HSE06-D3(BJ)//r2SCAN+rVV10 gives the reaction O-H* + SiH2Me2 → O-SiHMe2* + H2 (first ligand exchange) on hydroxylated α-cristobalite SiO$_{2}$(101) (single silanols, 4.9 OH/nm²) (computational cell spanning 1.63 nm^2) (remark: r2SCAN+rVV10 missed its lab check on barriers) an activation barrier (from the adsorbed state) of 1.68 eV, a transition-state energy (relative to the separated reactants) of 1.23 eV, a reverse barrier (from the adsorbed products) of 2.50 eV and an overall barrier (largest rise from any state to a later one, desorption included) of 1.68 eV.